DFT results

SiBr3CH3 on ZrSi2(021) (axes c < a < b), Si termination by optB88-vdW//rev-vdW-DF2 (remark: the same calculation in rev-vdW-DF2 missed its lab check) -> binding energy to the surface (negative if bound) -0.62 eV, formation energy relative to CH4(g), SiH4(g), HBr(g) and H2(g) -2.94 eV
wurtzite AlN, S atom occupying a N lattice site complexed with a missing N atom, charge +1, spin 1/2, about C1 symmetry, nucleus: S with 4 Al at 2.21 to 2.27 Å, part of the defect, 2.27 Å from the atom with the most spin by r²SCAN on HSE06 geometries -> ³³S NQCC -3.63 MHz, integrated spin magnetization in the atom's Voronoi volume 0.005 electrons